Within r2SCAN+D3(BJ), As on the Se site (AsSe) (site 3 of 5) in monoclinic Hf2Pt2Se5Te3 (Pm, no. 6) (1/10 substitution) is found to have an electronic DOS in a window of about ±0.4 eV centered on the Fermi energy of 0.205 states/eV per atom. The (100) facet of tetragonal LaRh2P2 (P4/nmm, no. 129) (t_film = 6.2 Å) was studied in SevenNet-l3i5 (machine-learned potential), where its γ_surf equals 1.1 J m-2.